Computed values

rutile TiO2 with 2 Al for Ti and 1 O vacancy in 8 formula units, lowest arrangement found, (101) film clamped to the lattice of MoO2, space group P1, the ideal rutile cell's axes
functional: LDA
remark: not checked against measurements
lattice constant a: 4.572 Å
lattice constant b: 4.815 Å
lattice constant c: 2.886 Å
volume per formula unit: 31.69 Å³
largest deviation of a cell angle from 90°: 3.0 degrees

NiAl [Pm-3m], in tension along [111], other stresses relaxed
functional: r2SCAN
Young's modulus (at small strain): 319 GPa

amorphous phase of InGaZnO4 (3 K/ps quench), O atom (bonded to 3 In and 1 Zn at 2.03 to 2.20 Å), defect-free, quenched sample 2
functional: r2SCAN with semicore states
remark: such values missed their lab check; a learned potential made the glass
quadrupole coupling C_Q of ¹⁷O: -2.34 MHz

single nickel atom substituted into the rhodium lattice 1.8 Å beneath the (100) face
functional: RPBE on rescaled rev-vdW-DF2 geometries
remark: the same calculation in rev-vdW-DF2 missed its lab check on pure metals
substitution energy (Ni taken from ferromagnetic solid Ni, Rh returned to solid Rh): 0.15 eV
segregation energy (from the like site 3.7 Å deep, negative if this site is favored): -0.06 eV

step in which adsorbed CH2CC and adsorbed O react to give adsorbed CHCC and adsorbed OH on Co(0001)
functional: optB88-vdW//rev-vdW-DF2
remark: the same calculation in rev-vdW-DF2 missed its lab check
activation barrier from the separately adsorbed reactants: 1.35 eV

CoW2B2 [Immm], r2SCAN structure, axes a < b < c
functional: LAK + Boltzmann transport with a constant relaxation time
remark: the same calculation in r2SCAN missed its lab check on Hall coefficients for a constant mean free path; the mean Hall coefficient's sign depends on the scattering that is assumed
ordinary weak-field Hall coefficient at 295 K (negative if electron-like) (field along a): 0.077 ×10⁻¹⁰ m³/C
ordinary weak-field Hall coefficient at 295 K (negative if electron-like) (field along b): -1.39 ×10⁻¹⁰ m³/C
ordinary weak-field Hall coefficient at 295 K (negative if electron-like) (field along c): 0.891 ×10⁻¹⁰ m³/C
ordinary weak-field Hall coefficient at 295 K (negative if electron-like) (averaged over directions): -0.142 ×10⁻¹⁰ m³/C

α-cristobalite SiO2(101) surface with 4.9 single silanol groups per nm², band of the bend of OH bonded to Si (4 modes per cell) at the reacting site after the step O-H* + SiMe3Cl → O-SiMe2Cl* + CH4, 1.6 nm² cell
functional: r2SCAN+rVV10
remark: such values missed their lab check in r2SCAN+rVV10; the product may have lower forms
harmonic wavenumber (intensity-weighted mean): 890 cm-1
harmonic wavenumber with D in place of H: 656 cm-1

4H-SiC [P63mc], interstitial N next to interstitial N, 4H polytype, charge -1, spin 1/2, about C1 symmetry, nucleus: Si with 4 C at 1.84 to 1.89 Å, 2.52 Å from the atom with the most spin
functional: PBEsol on HSE06 geometries
remark: this charge is never the stable one; the isotropic part lacks core polarization
isotropic ²⁹Si hyperfine coupling a: -92.7 MHz
axial ²⁹Si hyperfine coupling b (A∥ = a + 2b): -8.94 MHz

gas-phase dissociation TaEtCl⁺ (rearranged) → TaEt + Cl⁺
functional: ωB97M-V//ωB97X-D3(BJ)
remark: not checked against measurements
dissociation energy at 0 K: 11.15 eV

hydroxylated α-Al2O3(0001), with 15.3 bridging OH per nm², C atom (in C10H24MoN3; bonded to 3 H and C; one of 6 alike) of the adsorbed product of the step O-H* + Mo(NtBu)2(NMe2)2 → O-Mo(NtBu)2(NMe2)* + HNMe2, coverage 0.73 per nm²
functional: HSE06 ΔSCF on r2SCAN+rVV10 geometries
remark: not checked against measurements; the product may have lower forms
core-level C 1s binding-energy shift (relative to C bonded to 3 H and C in gaseous Mo(NtBu)2(NMe2)2): -0.58 eV

indium zinc oxide (amorphous, 1 In per 5 Zn), In atom (neighbours O at 2.11, 2.17, 2.23 and 2.30 Å; H at 1.74 Å; nearest metal Zn at 3.05 Å; 1.74 Å from the defect) at an O vacancy holding two H (charge 0; as two H on metals; the missing O was bonded to 3 In; nearest metals In at 2.0 Å, In at 2.3 Å, In at 2.8 Å, Zn at 3.5 Å and Zn at 3.6 Å)
functional: r2SCAN ΔSCF
remark: not checked against measurements; a learned potential made the glass
core-level In 3d binding-energy shift (relative to its element's mean in the defect-free film): 0.16 eV

gas-phase reaction Ru(CO)4(NMe3) → Ru(CO)3(NMe3) + CO
functional: ωB97M(2)//PBE0-D3(BJ)
remark: this method missed its lab check
bond dissociation enthalpy at 298 K: 118.4 kJ/mol

amorphous Ga-Zn oxide (Ga:Zn = 2:1), O atom (bonded to 2 Ga and 1 Zn; 3.62 Å from the defect) at interstitial H (charge -1; as H on metal; nearest metals Ga at 1.6 Å, Ga at 1.9 Å, Ga at 2.6 Å, Zn at 2.7 Å and Zn at 3.2 Å)
functional: r2SCAN
remark: such values missed their lab check; a learned potential made the glass; usually not the lowest form at this charge
quadrupole coupling C_Q of ¹⁷O: 5.99 MHz
field-gradient asymmetry η: 0.35

gaseous InPhCl2, name: dichloro(phenyl)indium
functional: binary-encounter-Bethe (BEB) theory on Hartree-Fock orbitals with an ωB97M-V threshold
remark: not checked against measurements
total electron-impact ionization cross section at 10 eV: 0.0866 Å²
total electron-impact ionization cross section at 12 eV: 0.772 Å²
total electron-impact ionization cross section at 15 eV: 3.13 Å²
total electron-impact ionization cross section at 20 eV: 7.83 Å²
total electron-impact ionization cross section at 30 eV: 14.4 Å²
total electron-impact ionization cross section at 50 eV: 20.2 Å²

SiH3OC(CH3)(CHC(CH3)(O))* → acac* + SiH3* on the Si-terminated (011) surface of MnP-type RhSi (b < a < c), acac: acetylacetonate
functional: optB88-vdW//rev-vdW-DF2
remark: the same calculation in rev-vdW-DF2 missed its lab check; a lower, chelated state may have been missed; DFT didn't follow the whole path
activation barrier from the adsorbed reactant: 0.93 eV

Al3YN4 [Cm], gallium substitutional on aluminum, an ordered alloy, on the 2a site with 4 N neighbours at a mean 1.96 Å, with the pure elements as reservoirs
functional: rev-vdW-DF2 with HSE06 band edges
remark: a lower state may be missing; not checked against measurements
formation energy with Fermi level in mid gap: 1.77 eV
most stable charge with Fermi level in mid gap: 0.00 e

CH2C(O)CHC(CH2)O adsorbed on Mo(321)
functional: rev-vdW-DF2
remark: this method missed its lab check
formation energy (against CH4(g), H2O(g) and H2(g)): 2.42 eV

CH2CHC adsorbed on Ir(211)
functional: rev-vdW-DF2
remark: this method missed its lab check
formation energy (against CH4(g) and H2(g)): 1.95 eV

bare Ru(0001), reaction Ru(tmm)(CO)3 → Ru(tmm)(CO)2* + CO* (Ru(tmm)(CO)3 = tricarbonyl(trimethylenemethane)ruthenium) at a full inhibitor layer of benzenethiol (bound by PhSH → C6H5* + S* + ½ H2; 1.9 per nm²), less one molecule per cell,, 1.57 nm² cell, gas at 10 Pa
functional: transition-state theory on r2SCAN+rVV10
remark: not checked against measurements; from a constrained structure, not a true saddle; with estimated vibrations
Arrhenius activation energy of the reaction from the adsorbed state (250 °C): 0.38 eV
log10 of the prefactor of the reaction from the adsorbed state in s⁻¹ (250 °C): 13.1
log10 of the rate constant of the reaction from the adsorbed state in s⁻¹ (250 °C): 9.5
log10 of the reverse rate constant in s⁻¹ (250 °C): 9.0
log10 of the forward rate per site in s⁻¹, ignoring the reverse reaction (250 °C): 4.2

clean W(110), surface W atom (bonded to 10 W, and to 3 C of the adsorbate; 0.1 Å above the adsorbate-free surface's top heavy atom) beside intact adsorbed pyridine, coverage 0.88 per nm²
functional: r2SCAN+rVV10
shortest bond length W-W: 2.74 Å
longest bond length W-W: 3.20 Å
shortest bond length W-C (to the adsorbate): 2.19 Å
longest bond length W-C (to the adsorbate): 2.55 Å

ZrAl3 [I4/mmm], vacant aluminum site, D023 structure
functional: r2SCAN
remark: this method missed its lab check on diffusion in compounds
migration barrier (in the basal plane): 1.02 eV
activation energy of diffusion, formation plus migration (in the basal plane, stoichiometric crystal at 300 °C): 2.58 eV
migration barrier counted from the lowest metastable state on its path (in the basal plane): 0.87 eV
migration barrier (along c): 1.20 eV
activation energy of diffusion, formation plus migration (along c, stoichiometric crystal at 300 °C): 2.76 eV

4H-SiC (P63mc) with In on 6.25% of the Si sites (3.0×10²¹ cm⁻³), periodic array of neutral dopants, site beside 4 C (hexagonal), at the undoped r2SCAN lattice, site symmetry 3m, no spin-orbit coupling
functional: HSE06 on r2SCAN geometries
remark: not checked against measurements
theoretical band gap of the undoped host: 3.137 eV

gas-phase dissociative ionization e⁻ + Au(PMe3) → Au⁺ + PMe3 + 2 e⁻
functional: r2SCAN-D4//ωB97X-D3(BJ)
remark: not checked against measurements
thermochemical threshold energy at 0 K: 11.33 eV

Mo(NH2)(HF) adsorbed on Mo/N-terminated β-Mo2N(001)
functional: r2SCAN+rVV10//rev-vdW-DF2
remark: the same calculation in rev-vdW-DF2 missed its lab check; some starts fell apart, so it may be short-lived
formation energy (against Mo(s), HF(g), NH3(g) and H2(g)): -0.13 eV